Within DFT (r2SCAN), interstitial N paired with Ru substituting for Mo in Mo [Im-3m] (108-site supercell, pair distance 1.93 Å, no shared host neighbors, N coordinated to 5 Mo) is found to have a closest N-Mo contact of 1.98 Å.